Q: What does DFT-HSE06 give for Ta substituting for Hf in HfRh3Ge2 (P63/mmc) (1 in 6)?
A: The substitution energy is 1.6 eV.

Q: What does AM05 give for Au substituting for Pt (4-fold site) in Ca2Pt3PdAl4 (P-4m2) (1 in 12)?
A: The density of states within about 0.4 eV of the Fermi level is 0.495 states/eV per atom.

Q: What does DFT-HSE06 give for Al8NbPt6 (P-31m, no. 162) (dopants on mutually distant sites) (remark: doubtful: it includes the strain energy of another functional's geometry)?
A: The interaction energy of the pair (negative for attraction) is -0.033 eV.

Q: What does DFT-r2SCAN give for Cd substituting for Mg in Mg3Pd2Ag3 (P-62m) (1 in 9)?
A: The lattice constant a is 7.296 Å, the lattice constant c is 2.990 Å, the mean distance from the doped site to its 12 nearest neighbours is 2.909 Å and the change in volume per atom is 0.509 %.

Task: estimate the DFT-r2SCAN result for a cobalt-for-palladium substitution in L21 SnPd2Ti (site fraction 1/16).
Answer: density of states within about 0.4 eV of the Fermi level 0.555 states/eV per atom

Q: What does PBEsol+DMFT give for a manganese-for-copper substitution in stannite copper cadmium tin selenide (I-42m, no. 121) (Mn doping level: 10%)?
A: The largest lasting moment of a d shell in the paramagnet is 4.790 μB and the largest instantaneous moment of a d shell is 4.813 μB.

Task: estimate the PET-OMAD-S+D3(BJ) (machine-learned potential) result for WMo2SSe5 (Cm).
Answer: bulk modulus 75 GPa

Q: What does DFT-PBEsol give for BiSrLi (P4/nmm, no. 129)?
A: The bulk modulus is 32 GPa.